Ta impurity at the (11-23) symmetric tilt boundary with [1-100] tilt axis in hexagonal close-packed Ru (one solute per 0.83 nm² of GB, occupying the most loosely packed Ru site) was studied in DFT-r2SCAN (remark: this method missed its lab check), where its segregation energy from substitutional solution in bulk ruthenium (negative when the solute is bound) equals -0.85 eV.